Calculated properties

- In-Ga-Zn oxide (amorphous, 1:1:2 metal atomic ratio), O atom (bonded to 1 Ga and 2 Zn; 3.77 Å from the defect) at an O vacancy holding one H (charge -1; as H on metal; the missing O was bonded to 1 In, 1 Ga and 2 Zn; nearest metals In at 1.7 Å, Zn at 2.1 Å, Zn at 2.2 Å, Ga at 2.6 Å and Ga at 3.5 Å): r²SCAN (remark: not checked against measurements; a learned potential made the glass; metals trap two of the electrons, and in HSE06 such forms are almost never as stable as charge +1; without the cell's charged background, about 0.2 eV higher per unit of positive charge; with the core hole its sign may differ) initial-state O 1s core-level binding energy shift relative to the O average in the defect-free film 0.23 eV, defect-induced initial-state shift in the O 1s binding energy of the same atom 0.30 eV
- reaction Al(CH3)2Cl* + NiCl2* → Al(CH3)2Cl2* + NiCl* on the Al-terminated Ni2Al3(10-11) surface: rev-vdW-DF2 (remark: this method puts whole depositions too far uphill) energy of reaction with all species adsorbed separately 0.07 eV